First-principles data

## MnCuZn6 [P4/mmm], neutral Mn_Cu, 32 atoms per supercell, pure elements as reference
r²SCAN+rVV10 results
remark: doubtful: it includes the strain energy of another functional's geometry
defect formation energy: -0.1 eV